Computed values

r2SCAN+rVV10 gives the 180° DW on (31-40) in wurtzite-type GaN (IDB*, kink density 1 per 3.5 cells, wall displacement via kink migration, εxx = εyy = -4% with z along the polar axis) (remark: not checked against measurements) a wall energy of 476.5 mJ/m², a barrier for the whole wall to move one step of 219.1 mJ/m², a field that removes the barrier for the whole wall to move at 0 K of 35 MV/cm and a change in polarization across the wall of 304.4 μC/cm².
r2SCAN+rVV10 gives a 180° wall with an (010) wall plane in the polar o-phase (Pca2_1) of HfO2 (with the tetragonal pattern reversed and the polar layers in register, which is locally Pbca, strained across the polar axis by 0% along a and -3% along b) (remark: not checked against measurements) a wall energy of -79.1 mJ/m², a barrier for the whole wall to move one step (with oxygen crossing the cation plane) of 186.5 mJ/m², a field that removes the barrier for the whole wall to move at 0 K (with oxygen crossing the cation plane) of 11 MV/cm, a change in polarization across the wall (with oxygen crossing the cation plane) of 133.0 μC/cm² and an expansion across the wall of -4 pm.
DFT-r2SCAN gives a 180° wall with an (010) wall plane in the polar o-phase (Pca2_1) of ZrO2 (with the tetragonal pattern reversed and the polar layers shifted by half a cell, at -3% biaxial strain across the polar axis) (remark: not checked against measurements) a wall energy of 250.6 mJ/m², a barrier for the whole wall to move one step (with oxygen staying in its cation tetrahedron) of 200.6 mJ/m² and a change in polarization across the wall (with oxygen staying in its cation tetrahedron) of 125.6 μC/cm².
LDA on r2SCAN+rVV10 geometries gives the 180° domain wall on (010) in polar orthorhombic (Pca21) Hf0.5Zr0.5O2 (with the tetragonal pattern kept and the polar layers shifted by half a cell, cations ordered in planes that alternate along c, at +2% biaxial strain across the polar axis) (remark: not checked against measurements) a wall energy of 313.9 mJ/m² and a barrier for the whole wall to move one step (with oxygen staying in its cation tetrahedron) of 43.5 mJ/m².
DFT-PBEsol gives the 180° DW on (31-40) in wurtzite-type ZnO (IDB*, kink density 1 per 3.5 cells, wall displacement via kink migration, εxx = εyy = -2% with z along the polar axis) (remark: not checked against measurements) a wall energy of 203.1 mJ/m², a barrier for the whole wall to move one step of 83.1 mJ/m² and a change in polarization across the wall of 188.1 μC/cm².
r2SCAN on r2SCAN+rVV10 geometries gives the 180° DW on (21-30) in wurtzite-type Ga0.815Sc0.185N (kinked IDB*, kink spacing 2½ cells, migrating by kink motion, single random configuration of 216 sites) (remark: not checked against measurements) a wall energy of 280 mJ/m².
LDA on r2SCAN+rVV10 geometries gives the 180° domain wall on (11-20) in wurtzite InN (the armchair inversion boundary) (remark: not checked against measurements; one structure has almost no gap) a wall energy of 263.4 mJ/m² and a barrier for the whole wall to move one step of 215.5 mJ/m².
LDA on r2SCAN+rVV10 geometries gives the 180° DW on (11-20) in wurtzite-type LiI (a-plane (armchair) inversion domain boundary, +3% basal-plane biaxial strain) (remark: not checked against measurements) a wall energy of 23.4 mJ/m² and a barrier for the whole wall to move one step of 22.8 mJ/m².
LDA on r2SCAN+rVV10 geometries predicts that the 180° DW on (21-30) in wurtzite-type AlN (IDB*, kink density 1 per 2.5 cells, wall displacement via kink migration, εxx = εyy = +2% with z along the polar axis) (remark: not checked against measurements) has a wall energy of 270.8 mJ/m² and a barrier for the whole wall to move one step of 153.1 mJ/m².